| compound | symmetry | method | abs. cross section per particle volume (small sphere in water, 400–700 nm) [μm²/μm³] | abs. cross section per particle volume (small sphere in water, 700–1350 nm) [μm²/μm³] |
|---|---|---|---|---|
| InZnNb₂ | #139 | r2SCAN | 12 | 6.1 |